Calculated properties

Ca2BiF in P2_1/c, Bi(F) center; r²SCAN+rVV10 with HSE06 band edges; number of singly occupied orbitals in the +2 charge state: 0.00; number of singly occupied orbitals in the +1 charge state: 1; number of singly occupied orbitals in the 0 charge state: 0.00; number of singly occupied orbitals in the -1 charge state: 1